InGaZnO4 in a low-density amorphous state at 5.53 g/cm³, O atom (bonded to 2 In and 1 Ga at 1.85 to 2.35 Å), defect-free quenched configuration #5
functional: r²SCAN with semicore states
remark: such values missed their lab check; a learned potential made the glass
C_Q(¹⁷O): 6.02 MHz